Computed values

Calculations on Ti₂TaVO₈ (titanium tantalum vanadium oxide) (P1) with r²SCAN+D3(BJ)-ATM (remark: doubtful: it includes the strain energy of another functional's geometry) yield a mixing energy relative to TiVO₄ and TiTaO₄ in the Pc structure of -75.08 meV per atom.